Calculated properties

compound, case, theory, remark, result
Mo(NtBu)2(NMe2)2 adsorbed on bare β-Mo2N(001), "coverage 0.69 per nm², intact", r2SCAN+rVV10, "the surface is metastable, as it has a lower form", "d(Mo_ads–Mo_surf), shortest 2.90 Å; shortest N(adsorbate)-Mo(surface) bond length 2.02 Å; largest Mo-N bond length change upon adsorption 0.276 Å; largest C-N bond length change upon adsorption 0.038 Å; largest C-H bond length change upon adsorption 0.017 Å"
gas-phase dissociation ZrF4(NHMe2) → ZrF3(NHMe2) + F, -, ωB97M-V//ωB97X-D3(BJ), not checked against measurements, 0 K bond dissociation energy 6.78 eV
isolated neutral F–Ne diatomic system, "zero of energy at infinitely separated atoms, lowest electronic state obtained", scalar-relativistic PBE0, not checked against measurements, potential energy of interaction with the atoms 1.3 Å apart 5.814 eV; potential energy of interaction with the atoms 1.4 Å apart 3.573 eV; potential energy of interaction with the atoms 1.5 Å apart 2.193 eV; potential energy of interaction with the atoms 1.6 Å apart 1.344 eV; potential energy of interaction with the atoms 1.8 Å apart 0.501 eV; potential energy of interaction with the atoms 2 Å apart 0.181 eV
Ruddlesden-Popper phase Sr₂HfO₄, "film orientation: (001), biaxial strain: 0%, SG: P42/ncm", r2SCAN+rVV10, not checked against measurements, effective coordination number (ECoN) of Hf 6; maximum atomic displacement of Hf relative to its ideal position 0.00 Å; maximum atomic displacement of O relative to its ideal position 0.38 Å